HSE06-D3(BJ)//r2SCAN+rVV10 with a ωB97M-V cluster correction run on α-cristobalite SiO2(101) surface with 4.9 single silanol groups/nm², reaction O-WF5* + Me2NNH2 → O-WF4(NHNMe2)* + HF (co-reactant's ligand exchange; following O-H* + WF6 → O-WF5* + HF; the grafted W is bonded to one O of the surface), computational cell spanning 1.63 nm^2 (remark: r2SCAN+rVV10 missed its lab check on barriers) finished: activation energy from the adsorbed state = 1.27 eV, barrier height measured from the separated reactants = 0.12 eV, reverse activation energy relative to the adsorbed products = 0.78 eV